{"compound": "MgTe", "space_group": "Fm-3m", "system": "+1% uniaxial strain along [001], other dimensions held", "method": "CHGNet 0.3.0 (machine-learned potential)", "energy relative to the unstrained structure [meV/atom]": 0.444, "uniaxial stress (tension positive) [GPa]": 0.491}